Calculated properties

We ran MACE-MPA-0 (machine-learned potential) on GeMn6Zn (P-6m2) (remark: without LO-TO splitting) and found that its maximum zone-center phonon frequency (no LO-TO splitting) is 242 cm⁻¹.
When AuInS (R-3m) is calculated with PET-OMat-S (machine-learned potential) (remark: without LO-TO splitting), the maximum zone-center phonon frequency (no LO-TO splitting) is 347 cm⁻¹.
We ran MACE-MPA-0 (machine-learned potential) on S3Sc3Se3Y (R3) (remark: without LO-TO splitting) and found that its maximum zone-center phonon frequency (no LO-TO splitting) is 280 cm⁻¹.
We ran PET-OMat-S (machine-learned potential) on Al5PdTb (P4/mmm) (remark: without LO-TO splitting) and found that its maximum zone-center phonon frequency (no LO-TO splitting) is 321 cm⁻¹.
When AlBaCa2 (Cmcm) is calculated with GGA-PBEsol (remark: without LO-TO splitting), the maximum zone-center phonon frequency (no LO-TO splitting) is 200 cm⁻¹.
When CoFeMn8Zn2 (I4/mmm) is calculated with GGA-PBEsol (remark: not the ground state; doubtful; without LO-TO splitting), the maximum zone-center phonon frequency (no LO-TO splitting) is 272 cm⁻¹.
When NiPd6 (C2/m) is calculated with EAM (force field) (remark: without LO-TO splitting), the maximum zone-center phonon frequency (no LO-TO splitting) is 208 cm⁻¹.
We ran GGA-PBEsol on Ca3PbSe4 (P4/mmm) (remark: without LO-TO splitting) and found that its maximum zone-center phonon frequency (no LO-TO splitting) is 202 cm⁻¹.